FeWO4(11-1) surface (space group No. 13) by DFT (r2SCAN) => ionization energy 5.2 eV
Rb2HfO3(110) surface (space group No. 63) by DFT (r2SCAN) => ionization energy 3.3 eV